compound & case & method & remark & result \\
\hline
solid Cu(C13H25N2)(C8H18Si2) (C13H25N2 has SMILES CC(=CC(C)=NCC(C)C)[N-]CC(C)C, C8H18Si2 has SMILES C[Si](C)(C)C#C[Si](C)(C)C) & molecular solid, space group: P$\bar{1}$, formula units per primitive cell: 2 & rev-vdW-DF2 & this method missed its lab check on differences between like compounds; melting and decomposition are ignored; this method overstates metal-organics' vapor pressures, on average over tenfold; a very soft mode may overstate the entropy and pressure; this functional's sublimation energies depend on the pseudopotentials & log₁₀(P$_{sat}$/Pa) at 25 °C -5.5; log₁₀(P$_{sat}$/Pa) at 100 °C -0.6; log₁₀(P$_{sat}$/Pa) at 150 °C 1.8; log₁₀(P$_{sat}$/Pa) at 200 °C 3.6; temperature giving 1 Torr saturation vapor pressure over the solid 432 K \\
solid Ga2(C2H6NO)2(Me)4 (C2H6NO has SMILES CN(C)[O-]) & molecular solid, space group: P21/c, formula units per primitive cell: 2 & r2SCAN+rVV10//rev-vdW-DF2 & the same calculation in rev-vdW-DF2 missed its lab check on differences between like compounds; melting and decomposition are ignored & log₁₀(P$_{sat}$/Pa) at 25 °C -1.4; log₁₀(P$_{sat}$/Pa) at 75 °C 1.2; log₁₀(P$_{sat}$/Pa) at 125 °C 3.2; temperature giving 1 Torr saturation vapor pressure over the solid 370 K \\
solid Si6Cl12 (SMILES Cl[Si]1(Cl)[Si](Cl)(Cl)[Si](Cl)(Cl)[Si](Cl)(Cl)[Si](Cl)(Cl)[Si]1(Cl)Cl) & molecular crystal, space group C2/c, 2 formula units per primitive cell & r2SCAN+rVV10//rev-vdW-DF2 & the same calculation in rev-vdW-DF2 missed its lab check on differences between like compounds; melting and decomposition are ignored & log₁₀(P$_{sat}$/Pa) at 25 °C -1.9; log₁₀(P$_{sat}$/Pa) at 75 °C 0.7; log₁₀(P$_{sat}$/Pa) at 125 °C 2.6; log₁₀(P$_{sat}$/Pa) at 175 °C 4.0; temperature giving 1 Torr saturation vapor pressure over the solid 385 K \\
solid Rh(hfac)(C2H4)2 & molecular crystal, space group Pnma, 4 formula units per primitive cell & PBE0-D4//rev-vdW-DF2 & the same calculation in rev-vdW-DF2 missed its lab check on differences between like compounds; melting and decomposition are ignored; this method overstates metal-organics' vapor pressures, on average over tenfold & log₁₀(P$_{sat}$/Pa) at -25 °C 0.5; log₁₀(P$_{sat}$/Pa) at 25 °C 3.2; log₁₀(P$_{sat}$/Pa) at 75 °C 5.1; temperature giving 1 Torr saturation vapor pressure over the solid 276 K \\